Crystal & Space group & System & Functional & Remark & Result \\
\hline
(11-20) ordered Ta$_{0.5}$Nb$_{0.5}$W$_{2}$ surface & No. 164 & film 4.5 angstroms in thickness & PBEsol+DMFT & - & largest long-lived d-shell local moment in the paramagnetic state 0.128 μB; maximum equal-time d-shell moment 1.728 μB; QP mass enhancement 1.024 \\
Sc$_{2}$Te$_{3}$ & No. 2 & neutral scandium-site vacancy (site 1 of 2), 30-atom supercell, Te-rich conditions & DFT-LDA & doubtful: it includes the strain energy of another functional's geometry & ΔE$_{f}$ 1.29 eV \\
ScGeTe$_{3}$ & - & tellurium-site selenium (next to 3 Ge and 3 Sc) in a sheet, site fraction 1/12 & r2SCAN+SOC & - & work function φ 5.42 eV \\
AgCuS$_{6}$ & No. 12 & - & r2SCAN+D3(BJ) & - & mean interlayer distance 7.009 Å \\
Cd$_{6}$ZnSTe$_{6}$ & No. 1 & cadmium-site copper (site 3 of 6), site fraction 1/12 & vdW-DF2 & doubtful: it includes the strain energy of another functional's geometry & ΔE$_{sub}$ 1.05 eV \\
Pd3Ge & I4/mcm & neutral Pd vacancy (12-fold site), 32-atom cell, Ge-rich & DFT (PBEsol) & - & ΔE$_{f}$ 0.93 eV \\
Cs2KI3 & P-3m1 & - & PET-OMat-S (machine-learned potential) & - & volume per atom 55.6 Å3/atom \\
(10-10) β-Be$_{3}$N$_{2}$ surface & - & film 9.8 angstroms in thickness & r2SCAN meta-GGA & - & ionization energy 5.15 eV \\
Ta2Nb4C3 & Cm & W substituting for Nb (site 4 of 4), 1 in 12 & HSE06 hybrid DFT & - & near-Fermi-level density of states (DOS, window half-width ≈ 0.4 eV) 0.248 states/eV per atom \\
(100) YCo$_{2}$Ga$_{2}$ surface & No. 139 & film 6.0 angstroms in thickness & r2SCAN meta-GGA & - & work function φ 4.10 eV \\
MgPb$_{2}$I$_{6}$ & No. 12 & - & rVV10 & without LO-TO splitting & ω$_{max}$(Γ) 189 1/cm \\
ZrSn2S5Se & Cm & - & r2SCAN meta-GGA & doubtful: it includes the strain energy of another functional's geometry & ΔH$_{f}$ -0.87 eV per atom \\